Simulation summary

Compound, System, Method, Remark, Rise of the departing fragment (at 102.57 fs) [Å], Rise of the departing fragment (at 124.96 fs) [Å], Rise of the departing fragment (at 147.2 fs) [Å], Rise of the departing fragment (at 171.47 fs) [Å], Rise of the departing fragment (at 198.63 fs) [Å], Rise of the departing fragment (at 227.11 fs) [Å]
OH-covered a-HfO2 (6.7 per nm²), "recoil ejection of Hf(OH) from the surface, 21.96 eV recoil of Hf(OH) as a whole along the outward surface normal, 5 Hf-O bonds to the surface, Hf 3.64 Å below the highest atom, 1.19 nm² cell, 0 K, single trajectory, departing fragment = kicked atoms plus any ligands still attached, minus any atoms that broke away", r2SCAN molecular dynamics, "may be off, as the trajectory didn't conserve energy well; a learned potential made the glass", 3.51, 4.03, 4.51, 5.01, 5.52, 6.01